amorphous HfO2 with 6.7 OH per nm², after adsorbing 5.0 HCl per nm², reaction HCl(g) → HCl(surface, split or whole), 1.20 nm² cell by RPBE//r²SCAN+rVV10 (remark: not checked against measurements; a rebuilt layer, which a real surface needn't reach; one patch of a glass that a learned potential made) -> average reaction energy from zero to this coverage -0.50 eV, coverage-averaged reaction energy, 3.3 nm⁻² → this coverage -0.14 eV
initially bare Cu(100), after adsorbing 3.9 I per nm², reaction 1/2 I2(g) → I(surface), 1.01 nm² cell by r²SCAN+rVV10 (remark: this method missed its lab check) -> average reaction energy from zero to this coverage -2.31 eV, coverage-averaged reaction energy, 1.0 nm⁻² → this coverage -2.33 eV
initially bare Al(110), after adsorbing 4.4 I per nm², reaction HI(g) → I(surface) + 1/2 H2(g), 0.90 nm² cell by RPBE//r²SCAN+rVV10 (remark: r2SCAN+rVV10 missed its lab check) -> average reaction energy from zero to this coverage -1.23 eV
H-covered Si(100) at 6.8 H atoms/nm², starting from the clean p(2×2) buckled-dimer surface, reaction 1/2 H2(g) → H(surface), 1.18 nm² supercell by HSE06//r²SCAN+rVV10 (remark: r2SCAN+rVV10 missed its lab check on metals) -> average reaction energy from zero to this coverage -1.09 eV, coverage-averaged reaction energy, 5.1 nm⁻² → this coverage -1.12 eV
initially bare β-Si3N4(10-10), after adsorbing 6.0 Cl per nm², reaction 1/2 Cl2(g) → Cl(surface), 1.32 nm² cell by r²SCAN+rVV10 (remark: not checked against measurements; a rebuilt layer, which a real surface needn't reach) -> average reaction energy from zero to this coverage -2.26 eV, coverage-averaged reaction energy, 4.5 nm⁻² → this coverage -1.17 eV
Si0.5Ge0.5(100)-(2×1), initially with one Cl on each dimer atom, in which 3.3 Cl per nm² have been swapped for F, reaction Cl(surface) + HF(g) → F(surface) + HCl(g), 1.23 nm² supercell by RPA@PBEsol//r²SCAN+rVV10 (remark: r2SCAN+rVV10 missed its lab check on metals; one random arrangement of the alloy) -> average reaction energy from zero to this coverage -0.14 eV